Calculated properties

| compound | symmetry | system | method | remark | result |
|---|---|---|---|---|---|
| CoIr₂Zn | I-4m2 | - | DFT (PBEsol) | - | DOS near EF (about ±0.2 eV) 0.855 states/eV per atom; average Fermi velocity 3.080 10⁵ m/s; G_Hill 118.7 GPa; Young's modulus (Voigt–Reuss–Hill average) 312.3 GPa; elastic tensor component C11 377.0 GPa; elastic tensor component C12 232.3 GPa |
| Cu₂Pt₃(10-10) | P-3m1 | film 7.0 angstroms in thickness | DFT-LDA | - | DOS near EF (about ±0.2 eV) 1.025 states/eV per atom |
| Sc2AgGa2 | P4/mbm | (100) surface, 13.4 Å film | vdW-DF3-opt2 | - | DOS near EF (about ±0.2 eV) 0.904 states/eV per atom |
| Cu₂MgSc(110) | Fm-3m | film 8.9 angstroms in thickness | TM | - | DOS near EF (about ±0.2 eV) 0.760 states/eV per atom |
| Ti7Mn2 | C2/m | (110) surface, 11.5 Å film | DFT (r2SCAN) | - | DOS near EF (about ±0.2 eV) 0.968 states/eV per atom |
| Au2Cu | Pnma | (010) surface, 4.0 Å film | WC | doubtful | DOS near EF (about ±0.2 eV) 0.317 states/eV per atom |
| YbHg2 | - | (11-20) film, about 10 Å thick, with Ag for the outermost Hg | TASK | doubtful | DOS near EF (about ±0.2 eV) 0.371 states/eV per atom |
| CaPt₄Sn₂Y(11-20) | P-6m2 | film 11.3 angstroms in thickness | rev-vdW-DF2 | - | DOS near EF (about ±0.2 eV) 0.519 states/eV per atom |